Computed values

| Compound | Symmetry | Method | Remark | Hole mass (harmonic mean over directions) [m_e] |
|---|---|---|---|---|
| KInS₂ | P3m1 | GGA-PBEsol | - | 0.871 |
| CaTl2Br4 | C2/m | r²SCAN+rVV10 | doubtful: it relaxed to a cell whose proportions differ from the given one's by over 8% | 1.108 |